- amorphous SiO2 with 4.1 F per nm², N atom (bonded to H, C and N) of intact adsorbed 1,2,4-triazole, coverage 0.69 per nm²: r²SCAN ΔSCF on r²SCAN+rVV10 geometries (remark: its lab check passed, but had no case like this; one small patch, and a learned potential made the glass; the surface is metastable, as it has a lower form) N 1s BE (vs. E<sub>vac</sub> of the adsorbate-free surface, one-point calibration to experiment) 408.51 eV
- (0001) surface of β-Si<sub>3</sub>N<sub>4</sub> covered by 6.0 NH<sub>2</sub> and 6.0 NH per nm², reaction N-SiH2(NHtBu)* + NH2 → N-SiH2(NH2)* + NHtBu (ligand's substitution by a radical; following N-H* + SiH2(NHtBu)2 → N-SiH2(NHtBu)* + tBuNH2; the grafted Si is bonded to one NH of the surface), 1.50 nm² slab cell: HSE06-D3(BJ)//r²SCAN+rVV10 with a ωB97M-V cluster correction (remark: not checked against measurements; the surface has already gained unpaired spins) precursor-state adsorption energy before reaction (negative = bound) -0.08 eV
- ZnTe (F-43m) with Cu on 3.12% of the Zn sites (5.6×10²⁰ cm⁻³), periodic array of neutral dopants, at the undoped r2SCAN+rVV10 lattice, no spin-orbit coupling: TASK on r²SCAN geometries (remark: not checked against measurements) undoped-host L-valley offset E<sub>L</sub> − E<sub>c</sub> 0.259 eV, Δ(E<sub>L</sub> − E<sub>c</sub>) of the L conduction valley on doping 0.002 eV
- clean Mo(110), ordered monolayer of the carboxylic acid C12H22O2 (R-COOH → RCOO* + ½ H2, R = undec-10-enyl), areal density 4.09 nm⁻², 2-molecule supercell: r²SCAN+rVV10 on rev-vdW-DF2 geometries (remark: not checked against measurements; a carboxylate has bent over, and binds through its carbon too) ΔE<sub>rxn</sub> per molecule (vs uncoated surface + gas, negative if favourable) -3.28 eV
- Si in fcc Al (at the Σ5 (001) twist GB), on Al sites, solute coverage 2.51 atoms/nm²: DFT-r2SCAN (remark: the solute changed the boundary's structure) minimum Si-Al internuclear distance 2.55 Å, dilation normal to the GB plane relative to the clean GB -0.06 Å
- wurtzite AlN (space group P63mc), S on N's site next to Zr on Al's site, charge 0, spin 1, about C3v symmetry, nucleus: Al with 4 N at 1.89 to 1.92 Å, 4.38 Å from the atom with the most spin: DFT-HSE06 (remark: the isotropic part lacks core polarization) smallest-magnitude principal value of the ²⁷Al hyperfine tensor -2.49 MHz, intermediate-magnitude principal value of the ²⁷Al hyperfine tensor -2.49 MHz, largest-magnitude principal value of the ²⁷Al hyperfine tensor -2.86 MHz
- Si(100)-(2×1), with one H on each dimer atom, after adding 5.1 HF per nm², one impact of a neutral 25 eV Ar atom, 0° incidence, aim 0.1 Å from the highest Si atom, line of flight 1.17 Å from H at +1.0 Å and 1.29 Å from H at +0.5 Å relative to the top, T<sub>slab</sub> = 0 K, at the peak of the force on the projectile: DFT-r2SCAN (remark: not checked against measurements; one trajectory, not a mean) potential energy referenced to the undisturbed surface and a distant projectile 11.88 eV
- Mo(N(CH<sub>3</sub>)<sub>2</sub>)4 + 2 SiH<sub>3</sub>CH<sub>3</sub> → MoSi<sub>2</sub> + 4 CH<sub>3</sub>NCH<sub>2</sub> + 4 H<sub>2</sub> + 2 CH<sub>4</sub>, with MoSi<sub>2</sub> as the solid and all other species gaseous: r²SCAN+rVV10//rev-vdW-DF2 (remark: this method missed its lab check, putting depositions too far uphill) E<sub>elec</sub>(products) − E<sub>elec</sub>(reactants) 1.37 eV, free energy of reaction, ΔG<sub>r</sub>, at 200 °C and a partial pressure of 1 bar for each gas -3.61 eV, free energy of reaction, ΔG<sub>r</sub>, at 300 °C and a partial pressure of 1 bar for each gas -4.52 eV, free energy of reaction, ΔG<sub>r</sub>, at 400 °C and a partial pressure of 1 bar for each gas -5.42 eV